{"compound": "gas-phase dissociation AsMe2(NHtBu) → AsMe2 + NHtBu", "method": "B2GP-PLYP-D3(BJ)//ωB97X-D3(BJ)", "remark": "not checked against measurements", "dissociation energy at 0 K [eV]": 2.72}
{"compound": "adsorbate-free GaN(10-10)", "system": "band of the umbrella of CH3 bonded to Si (3 modes per cell) at the reacting site after the step SiMe3(NMe2) → SiMe3* + NMe2*, cell covering 1.0 square nanometres", "method": "rev-vdW-DF2", "remark": "not checked against measurements; the product may have lower forms", "infrared intensity I_⊥ (per cell, field perpendicular to the surface plane) [km/mol]": 20}
{"compound": "hydroxylated monoclinic HfO₂(-111) surface bearing 2.3 terminal OH, 2.3 bridging OH and 2.3 H₂O per nm²", "system": "reaction O-H* + BCl3 → O-BCl2* + HCl (first ligand exchange), calculated in a cell of 1.31 square nanometers", "method": "HSE06-D3(BJ)//r²SCAN+rVV10", "computed E_gap (thin slab, incl. surface states, before reaction) [eV]": 5.85, "highest occupied level of the slab relative to the vacuum level before the reaction [eV]": -7.28, "energy of the slab's lowest unoccupied state relative to the vacuum level before reaction [eV]": -1.43}
{"compound": "Fe on Ga's site with added H near the interface of SiO2 on the polar faces of GaN", "system": "interface 1 (SiO₂ on Ga-polar GaN(0001)), 3.2 Å into the GaN", "method": "HSE06", "remark": "one site in one model; shallow levels aren't counted; its depth differs with its charge", "energetically favoured charge state with E_F at the top of the GaN valence band [e]": 1, "equilibrium charge state with E_F at the conduction band edge of GaN [e]": 0.00}
{"compound": "Co", "space_group": "P6₃/mmc", "system": "isolated 1.19 nm thick (0001) slab, 6 atomic layers thick, top surface covered by an ordered nitrogen overlayer at 9.6 atoms nm⁻², T = 300 K, current ∥ [1-100]", "method": "RPBE on rescaled PBEsol geometries", "remark": "not checked against measurements", "conductance per unit width in the ballistic limit (Fermi energy shifted by -0.2 eV) [G₀/nm]": 14.4, "conductance per unit width in the ballistic limit (Fermi energy shifted by -0.1 eV) [G₀/nm]": 14.4, "conductance per unit width in the ballistic limit (Fermi energy shifted by +0.1 eV) [G₀/nm]": 15.1, "conductance per unit width in the ballistic limit (Fermi energy shifted by +0.2 eV) [G₀/nm]": 15.6}
{"compound": "reaction Mo(N(CH3)2)4* → Mo(N(CH3)2)3* + N(CH3)2* on Si-terminated tetragonal MoSi2(112) precovered with 1.2 N(CH3)2 per nm²", "system": "1.65 nm² of surface per periodic cell", "method": "harmonic transition-state theory on r²SCAN+rVV10//rev-vdW-DF2", "remark": "the same calculation in rev-vdW-DF2 missed its lab check on clean surfaces' barriers; the saddle has no imaginary mode on a rigid slab; the barrier may be too low, as DFT didn't follow the whole path", "base-10 logarithm of the forward reaction rate constant in s⁻¹ at 200 °C": 13.0, "base-10 logarithm of the forward reaction rate constant in s⁻¹ at 300 °C": 13.1, "base-10 logarithm of the forward reaction rate constant in s⁻¹ at 400 °C": 13.1, "log₁₀(k_−1/s⁻¹), reverse step, per site with θ = 1 for each reacting adsorbate, T = 300 °C": -10.4, "log10 of the reactive sticking coefficient at 300 °C, neglecting site blocking by the layer": 0.0}
{"compound": "Ti(NMe2)4 adsorbed on bare β-Si3N4(0001)", "system": "non-dissociative adsorption, θ = 0.67 nm⁻²", "method": "rev-vdW-DF2//r²SCAN+rVV10", "remark": "not checked against measurements; the surface is metastable, as it has a lower form; at best metastable, as a reacted form is lower in r2SCAN+rVV10", "adsorption energy (negative if bound) [eV]": -5.26}
{"compound": "interstitially incorporated Co in amorphous Zn₂SiO₄", "system": "charge 0 e, most stable site in each amorphous cell, cell-averaged", "method": "r2SCAN", "remark": "not checked against measurements; a learned potential made the glass; charge or spin leaves the guest in some cells", "insertion energy relative to bulk Co [eV]": 1.15, "formation energy with μ_Co set to the energy of an isolated Co atom [eV]": -3.48}
{"compound": "a-InZnO (In:Zn = 2:1)", "system": "O atom (bonded to 3 In and 1 Zn; 3.99 Å from the defect) at interstitial H (charge -1; as a hydroxyl; nearest metals Zn at 2.4 Å, In at 2.8 Å, In at 2.9 Å, In at 3.0 Å and In at 3.1 Å)", "method": "HSE06 on r²SCAN geometries", "remark": "such values missed their lab check; a learned potential made the glass; metals trap two of the electrons, and in HSE06 such forms are almost never as stable as charge +1", "nuclear quadrupole coupling constant C_Q of ¹⁷O [MHz]": 2.35}
{"compound": "Mo", "space_group": "Im-3m", "system": "Ru–Ru solute pair (both atoms on Mo lattice sites), 108 sites, pair separation 2.92 Å, site-to-site distance 2.73 Å, zero shared host neighbours", "method": "r2SCAN", "remark": "this method missed its lab check on indium's pairs in Cu and Ag", "E_bind (> 0 attractive, < 0 repulsive) [eV]": 0.117}
{"compound": "H-terminated Si(110) (apart from the reaction site)", "system": "band of the Si-C stretch of CH3 bonded to Si (one mode per cell) at the reacting site after the step Ga(CH3)3(g) → Ga(CH3)2* + CH3* (at two bonded surface atoms (bare Si and bare Si)), cell covering 1.3 square nanometres", "method": "PBEsol", "remark": "not checked against measurements; the product may have lower forms; rough, from few k-points", "in-plane infrared intensity I_x + I_y per cell [km/mol]": 5.8}
{"compound": "NbSi₂", "space_group": "P6₂22", "system": "aluminum hopping between interstitial positions", "method": "RPBE on r²SCAN geometries", "remark": "not checked against measurements", "3D migration barrier [eV]": 0.69, "highest saddle-point energy along the Al diffusion path relative to bulk Al [eV]": 4.02}
{"compound": "Ce-doped α-Ga₂O₃ (R-3c) with 3.12% of the Ga sites substituted (1.3×10²¹ cm⁻³)", "system": "neutral dopants on a regular lattice, r2SCAN cell of the dopant-free crystal, SOC off", "method": "TASK on r²SCAN geometries", "remark": "not checked against measurements; dopant states pin the Fermi level, so the carrier count is an estimate", "VBM energy of the doped crystal relative to the pristine VBM, after alignment at the host cores [eV]": -0.033, "VBM spectral weight [%]": 80, "atom-projected weight of Ce at the valence band edge E_V [%]": 1.4, "spin splitting at the top of the valence band (E_minority − E_majority) [eV]": 0.002, "energy shift of the bottom of the conduction band on doping, with the cores of the host atoms lined up [eV]": 0.120, "spectral weight P_Km(k) of the conduction band edge state [%]": 91}
{"compound": "4H-SiC (P63mc) doped with titanium to 3.0×10²¹ cm⁻³ (6.25% of the carbon sites)", "system": "ordered neutral k-site dopants, 4 Si neighbors, undoped-host lattice (r2SCAN), site sym. m, w/o SOC", "method": "HSE06 on r²SCAN geometries", "remark": "not checked against measurements", "computed E_g (undoped host) [eV]": 3.137}
{"compound": "zinc blende BAs", "system": "antimony replacing boron, M_tot = 1 μ_B at q = +1, M_tot = 0 μ_B at q = 0", "method": "r2SCAN", "remark": "such energies were too low in their lab check", "E_em for electron capture at q = +1 (vertical, if radiative) [eV]": 0.29, "vertical optical ionization energy, electron to the conduction band, initial charge state 0 [eV]": 0.51, "vertical transition energy for radiative hole capture, initial charge state 0 [eV]": 0.87, "vertical photoionization energy for hole emission from charge state +1 [eV]": 1.08}
{"compound": "the gas-phase protolysis Sn(CH3O)Cl + CH3OH → Sn(CH3O)2 + HCl", "method": "collision-limit rate theory on PBE0-D3(BJ)//ωB97X-D3(BJ)", "remark": "the same calculation in ωB97M-V missed its lab check on rates; no saddle was found, and the real rate may be far lower", "log10 of an upper bound on the high-pressure-limit rate coefficient in cm³ molecule⁻¹ s⁻¹ at 100 °C": -20.4, "log10 of an upper bound on the high-pressure-limit rate coefficient in cm³ molecule⁻¹ s⁻¹ at 200 °C": -18.3, "log10 of an upper bound on the high-pressure-limit rate coefficient in cm³ molecule⁻¹ s⁻¹ at 300 °C": -16.9, "log10 of an upper bound on the high-pressure-limit rate coefficient in cm³ molecule⁻¹ s⁻¹ at 400 °C": -15.9}
{"compound": "short-circuited TiN(111)/Al₀.₆₇Sc₀.₃₃N(0001)/TiN(111) capacitor with a wurtzite film and Ti-terminated electrodes", "system": "8 cation planes thick, ordered alloy with zigzag chains of the rarer cation, rock-salt TiN strained to fit the film, single domain, with Mg in place of all the outermost cations at its top interface, polarized toward the top interface", "method": "r²SCAN+rVV10", "remark": "not checked against measurements", "bulk value of the average out-of-plane cation–anion polar shift [Å]": 0.50}
{"compound": "aqueous cleavage of the Si-O bond of Si(OSiH3)3-OH (a cluster model of SiO2) by OH⁻ with N(CH3)4⁺", "system": "reactants plus 3 explicit H2O, preformed etchant complex conc. 1 M, associative mechanism", "method": "ωB97M-V/SMD//B3LYP-D4", "remark": "this method missed its lab check", "electronic energy change on forming the reactant complex from the isolated reactants [kJ mol⁻¹]": -94.7, "electronic energy of TS1 (Si–O bond formation and H transfer) relative to the separated reactants [kJ mol⁻¹]": -43.4, "E_elec rel. to isolated reactants (INT, adduct) [kJ mol⁻¹]": -103.3, "ΔE(TS2, Si–O cleavage + H transfer) vs. separated reactants [kJ mol⁻¹]": -45.0, "electronic energy ΔE of the product complex referenced to the free reactants [kJ mol⁻¹]": -97.7}
{"compound": "a-InGaZnO (In:Ga:Zn = 1:4:1)", "system": "Zn atom (bonded to 5 O at 1.96 to 2.49 Å), quenched structure 3, no defects", "method": "r²SCAN with semicore states", "remark": "such values missed their lab check; a learned potential made the glass", "C_Q(⁶⁷Zn) [MHz]": 18.2}
{"compound": "anatase TiO2 with 2 Mg for Ti and 4 Sb for Ti in 12 formula units", "system": "lowest arrangement found, stress-free, space group P-1, the ideal anatase cell's axes a ≤ b, single domain at 0 K and fixed strain", "method": "PBEsol", "remark": "the same calculation in r2SCAN+rVV10 missed its lab check", "lowest eigenvalue of ε(0)": 14.1, "middle eigenvalue of the static dielectric tensor": 20.9, "largest principal zero-frequency dielectric constant": 36.2}
{"compound": "WSi₂", "space_group": "I4/mmm", "system": "zirconium diffusion via vacancies, occupying the W lattice site, associated with a missing W atom", "method": "r2SCAN", "QTAIM (Bader) net atomic charge of Zr at the saddle point [e]": 1.17, "magnetic moment of Zr at the transition state [μ_B]": 0, "relaxation volume at the saddle point [Å3]": 14.3, "d_min(Zr-Si) at the TS [Å]": 2.60, "d_min(Zr-W) at the TS [Å]": 3.17}
{"compound": "S_O near the amorphous HfO₂/MoS₂ monolayer heterointerface", "system": "site in the amorphous HfO₂ film, 6.0 Å off interface 1, CN = 3 (Hf)", "method": "HSE06+D3(BJ)", "remark": "one site in one model; a metastable level; this method missed its lab check", "defect level (+2/+1) above the valence band edge of monolayer MoS₂ [eV]": 1.64, "trap depth ε(+2/+1) below the monolayer MoS₂ CBM [eV]": 0.48, "+2/+1 trap level above the valence band edge of amorphous HfO₂ [eV]": 2.50, "E_c − E(+2/+1), amorphous HfO₂ [eV]": 3.05, "defect level (+1/0) above the valence band edge of monolayer MoS₂ [eV]": 0.43, "trap depth ε(+1/0) below the monolayer MoS₂ CBM [eV]": 1.69}
{"compound": "GaAlAs2 (P-4m2) with Zn on 12.5% of the Ga sites (1.4×10²¹ cm⁻³)", "system": "ordered alloy, periodic array of neutral dopants, at the undoped r2SCAN lattice, no spin-orbit coupling", "method": "r2SCAN", "remark": "not checked against measurements", "energy difference between the valence band edge and the Fermi level (E_v − E_F) [eV]": 0.263, "E_C − E_F [eV]": 1.752}
{"compound": "pristine wurtzite ZnO(10-10) surface", "system": "band of the Hf-Cl stretch of Cl bonded to Hf (mixed with the antisymmetric Zn-O stretch of O bonded to Hf and three Zn; one mode per cell) at the reacting site after the step HfCl4 → HfCl3* + Cl*, cell covering 1.3 square nanometres", "method": "r²SCAN+rVV10", "remark": "the product may have lower forms; less sure, as it couples to atoms that were held", "weight of the assigned motion in the band [%]": 75}
{"compound": "a-InGaO (In:Ga = 1:1)", "system": "O atom (bonded to 3 Ga at 1.89 to 2.01 Å), quenched structure 5, no defects", "method": "LAK on r²SCAN geometries", "remark": "such values missed their lab check; a learned potential made the glass", "nuclear quadrupole coupling constant C_Q of ¹⁷O [MHz]": 4.30}
{"compound": "reaction Si2Cl6* → 2 SiCl3* on Si-terminated PtSi(011) (axes b < a < c) precovered with 15.8 Si per nm²", "system": "1.58 nm² of surface per periodic cell", "method": "optB88-vdW//rev-vdW-DF2", "remark": "the same calculation in rev-vdW-DF2 missed its lab check on clean surfaces' barriers; the search may have missed a lower arrangement of the layer; DFT didn't follow the whole path; the clean surface's value is doubtful; it binds differently on the clean surface", "difference in gas-referenced transition-state energy between the covered and clean surfaces (covered − clean) [eV]": 0.07}
{"compound": "reaction Ru(chd)(CO)3* → Ru(chd)(CO)2* + CO* on Ru(0001) precovered with 7.5 CO per nm²", "system": "1.59 nm² cell, chd: 1,3-cyclohexadiene", "method": "r²SCAN+rVV10//rev-vdW-DF2", "remark": "the same calculation in rev-vdW-DF2 missed its lab check on clean surfaces' barriers", "activation energy from the adsorbed reactant [eV]": 0.32, "apparent activation barrier, referenced to the gas-phase reactant [eV]": -3.69, "difference in gas-referenced transition-state energy between the covered and clean surfaces (covered − clean) [eV]": 0.47}
{"compound": "the reaction 3 Ni(CH2CHCH2)2(g) + AlCl3(g) + 9/2 H2(g) → Ni3Al(s) + 6 CH3CHCH2(g) + 3 HCl(g)", "method": "RPBE//rev-vdW-DF2", "remark": "this method missed its lab check, putting depositions too far uphill", "electronic reaction energy ΔE_r [eV]": -3.83, "thermodynamic driving force as ΔG of reaction at 200 °C, each gas at 1 bar [eV]": -4.34, "thermodynamic driving force as ΔG of reaction at 300 °C, each gas at 1 bar [eV]": -4.57, "thermodynamic driving force as ΔG of reaction at 400 °C, each gas at 1 bar [eV]": -4.78}
{"compound": "Ni", "space_group": "Fm-3m", "system": "isolated 0.52 nm thick (100) slab, 3 atomic layers thick, [001] transport direction, T = 300 K", "method": "RPBE on rescaled PBEsol geometries", "remark": "not checked against measurements", "conductance per unit width in the ballistic limit (Fermi energy shifted by -0.2 eV) [G₀/nm]": 11.3, "conductance per unit width in the ballistic limit (Fermi energy shifted by -0.1 eV) [G₀/nm]": 10.7, "conductance per unit width in the ballistic limit (Fermi energy shifted by +0.1 eV) [G₀/nm]": 11.1, "conductance per unit width in the ballistic limit (Fermi energy shifted by +0.2 eV) [G₀/nm]": 9.80}
{"compound": "m-HfO₂(001)/a-SiO₂ heterostructure", "system": "Hf atom (bonded to 6 O at 2.04 to 2.17 Å; 2.1 Å from the defect's centre; 1.6 Å into the monoclinic HfO2 from the interface) at an O vacancy (charge +2; 0.7 Å into the monoclinic HfO2 from the interface) in a stack", "method": "HSE06", "remark": "one small model of the interface", "ground-state Hf partial charge from intrinsic atomic orbitals [e]": 1.58}
{"compound": "a-InZnO (In:Zn = 1:5)", "system": "Zn atom (bonded to 4 O; 3.86 Å from the defect) at an O vacancy with one H 4.0 Å away (charge -1; as H on metal; the missing O was bonded to 4 Zn; the metals nearest to the vacant site are In at 1.9 Å, Zn at 2.0 Å, Zn at 2.0 Å, Zn at 2.0 Å and In at 3.2 Å)", "method": "r2SCAN", "remark": "such values missed their lab check; a learned potential made the glass; it may ionize in a larger cell; metals trap two of the electrons, and in HSE06 such forms are almost never as stable as charge +1", "C_Q(⁶⁷Zn) [MHz]": -8.0, "EFG tensor asymmetry": 0.41}
{"compound": "3R-MoS2", "space_group": "R3m", "system": "K on Mo's site", "method": "r²SCAN+rVV10 with HSE06 band edges", "remark": "such peaks were too low in GaN", "vertical emission energy for radiative hole capture by the -2 state [eV]": 0.79}